Simulation summary

- dissociation of adsorbed Si2H6 into adsorbed SiH3SiH2 and adsorbed H on the Si-terminated (011) surface of IrSi (b < a < c setting) precovered with 5.1 F per nm², 1.57 nm² cell: r2SCAN+rVV10//rev-vdW-DF2 (remark: the same calculation in rev-vdW-DF2 missed its lab check on clean surfaces' barriers; any barrier to entering the layer is left out) transition-state level on the energy profile, with the gas-phase reactant as zero -0.79 eV
- reaction Ru(CH2CHCH2)2(cod)* + O* → Ru(CH2CHCH2)(CH2CCH2)(cod)* + OH* on Ru(0001) precovered with 7.5 O per nm², 1.59 nm² cell, cod: 1,5-cyclooctadiene: optB88-vdW//rev-vdW-DF2 (remark: the same calculation in rev-vdW-DF2 missed its lab check on clean surfaces' barriers; the clean surface's cell may differ in width) transition-state energy relative to that on the clean surface, both referenced to the gas phase 0.69 eV